WMoSe2Te2 in Cm by GLLB-SC -> electron band mass 0.52 m_e
Mg$_{17}$La$_2$ in P6$_3$/mmc, #194, neutral La monovacancy (18-fold site), supercell size: 38 atoms by LAK -> density of electronic states g(E) within roughly 0.4 eV on either side of the Fermi level 0.402 states/eV per atom